1. BeZnS2 (beryllium zinc sulfide) (space group R3m): r2SCAN lowest q = 0 optical phonon frequency ν_opt (minus sign if imaginary) 115.3 1/cm, ⟨ε∞⟩ 5.185, static refractive index n(0) averaged over directions 2.277, ne − no 0.029